First-principles data

Task: estimate the DFT-r2SCAN result for an O atom (bonded to 3 In; 3.93 Å from the defect) at an O vacancy holding one H (charge -1; as H on metal; the missing O was bonded to 2 In and 1 Zn; nearest metals In at 2.0 Å, Zn at 2.3 Å, In at 2.5 Å, Ga at 2.8 Å and Ga at 3.4 Å) in amorphous InGaZnO_x (In/Ga/Zn molar ratio 3/2/1) (remark: not checked against measurements; a learned potential made the glass; it may ionize in a larger cell; metals trap two of the electrons, and in HSE06 such forms are almost never as stable as charge +1; without the cell's charged background, about 0.2 eV higher per unit of positive charge; with the core hole its sign may differ).
Answer: O 1s BE shift (initial state only) vs. mean O BE of the defect-free film -0.47 eV and initial-state O 1s core-level binding energy shift relative to the same atom in the defect-free structure 0.13 eV

Q: What does DFT-r2SCAN give for an O atom (bonded to 2 In and 2 Zn; 3.08 Å from the defect) at an O vacancy holding two H (charge +2; as one H on metal and a hydroxyl; the missing O was bonded to 2 In and 1 Zn; nearest metals Zn at 1.9 Å, In at 2.0 Å, In at 2.3 Å, In at 3.2 Å and In at 3.4 Å) in amorphous In-Zn-O with In:Zn = 1:1 (remark: not checked against measurements; a learned potential made the glass; without the cell's charged background, about 0.2 eV higher per unit of positive charge; with the core hole its sign may differ)?
A: The O 1s BE shift (initial state only) vs. mean O BE of the defect-free film is 0.38 eV and the initial-state O 1s core-level binding energy shift relative to the same atom in the defect-free structure is 0.14 eV.

Task: estimate the DFT-r2SCAN result for an O atom (bonded to 1 In and 2 Ga; to 1 In, 2 Ga and 1 Zn without the defect; 2.02 Å from the defect) at an O vacancy (charge +2; the missing O was bonded to 2 In, 1 Ga and 1 Zn; nearest metals Zn at 2.2 Å, Ga at 2.4 Å, In at 2.4 Å, In at 2.6 Å and Zn at 3.5 Å) in amorphous InGaZnO_x (In/Ga/Zn molar ratio 2/1/1) (remark: not checked against measurements; a learned potential made the glass; without the cell's charged background, about 0.2 eV higher per unit of positive charge; with the core hole its sign may differ).
Answer: O 1s BE shift (initial state only) vs. mean O BE of the defect-free film 0.48 eV and initial-state O 1s core-level binding energy shift relative to the same atom in the defect-free structure 0.69 eV

Task: estimate the DFT-r2SCAN result for an O atom (bonded to 1 In, 1 Ga and 1 Zn; 2.94 Å from the defect) at an O vacancy (charge 0; the missing O was bonded to 2 Ga and 1 Zn; nearest metals Zn at 1.4 Å, Ga at 1.6 Å, Ga at 2.6 Å, Ga at 3.2 Å and Zn at 3.5 Å) in amorphous InGaZnO4 cooled from the melt at 3 K/ps (remark: not checked against measurements; a learned potential made the glass; with the core hole its sign may differ).
Answer: O 1s BE shift (initial state only) vs. mean O BE of the defect-free film -0.41 eV and initial-state O 1s core-level binding energy shift relative to the same atom in the defect-free structure -0.08 eV

Q: What does DFT-r2SCAN give for an O atom (bonded to 1 Ga and 2 Zn; 3.58 Å from the defect) at an O vacancy holding one H (charge +1; as H on metal; the missing O was bonded to 2 Ga and 1 Zn; nearest metals Ga at 1.7 Å, Zn at 1.8 Å, Ga at 3.0 Å, Zn at 3.5 Å and Zn at 3.5 Å) in amorphous Ga-Zn-O with Ga:Zn = 1:5 (remark: not checked against measurements; a learned potential made the glass; includes a lasting rearrangement of the glass; without the cell's charged background, about 0.2 eV higher per unit of positive charge; with the core hole its sign may differ)?
A: The O 1s BE shift (initial state only) vs. mean O BE of the defect-free film is -0.64 eV and the initial-state O 1s core-level binding energy shift relative to the same atom in the defect-free structure is -0.15 eV.

Task: estimate the DFT-r2SCAN result for an O atom (neighbours Zn at 1.96 Å (which has 4 O), In at 2.04 Å (6 O), In at 2.23 Å (5 O); 2.63 Å from the defect) at interstitial H (charge -1; as H on metal; nearest metals In at 1.8 Å, In at 2.1 Å, Ga at 3.3 Å, Zn at 3.4 Å and In at 3.6 Å) in amorphous In-Ga-Zn oxide (In:Ga:Zn = 2:2:1) (remark: not checked against measurements; a learned potential made the glass; usually not the lowest form at this charge; without the cell's charged background, about 0.2 eV higher per unit of positive charge; with the core hole its sign may differ).
Answer: O 1s BE shift (initial state only) vs. mean O BE of the defect-free film -0.75 eV and initial-state O 1s core-level binding energy shift relative to the same atom in the defect-free structure -0.66 eV

Task: estimate the DFT-r2SCAN result for an O atom (bonded to 2 In and 2 Zn; 2.95 Å from the defect) at interstitial H (charge -1; as a hydroxyl; nearest metals Ga at 2.2 Å, Zn at 2.2 Å, Ga at 2.5 Å, Zn at 2.6 Å and In at 3.1 Å) in amorphous In-Ga-Zn oxide (In:Ga:Zn = 4:2:3) (remark: not checked against measurements; a learned potential made the glass; metals trap two of the electrons, and in HSE06 such forms are almost never as stable as charge +1; includes a lasting rearrangement of the glass; without the cell's charged background, about 0.2 eV higher per unit of positive charge; with the core hole its sign may differ).
Answer: O 1s BE shift (initial state only) vs. mean O BE of the defect-free film -0.13 eV and initial-state O 1s core-level binding energy shift relative to the same atom in the defect-free structure -0.28 eV

Q: What does DFT-r2SCAN give for an O atom (bonded to 3 In and 1 Zn; 3.17 Å from the defect) at an O vacancy holding one H (charge +1; as H on metal; the missing O was bonded to 4 In; nearest metals In at 2.0 Å, In at 2.2 Å, In at 2.8 Å, In at 3.0 Å and In at 3.6 Å) in amorphous In-Zn-O with In:Zn = 5:1 (remark: not checked against measurements; a learned potential made the glass; without the cell's charged background, about 0.2 eV higher per unit of positive charge; with the core hole its sign may differ)?
A: The O 1s BE shift (initial state only) vs. mean O BE of the defect-free film is 0.18 eV and the initial-state O 1s core-level binding energy shift relative to the same atom in the defect-free structure is 0.00 eV.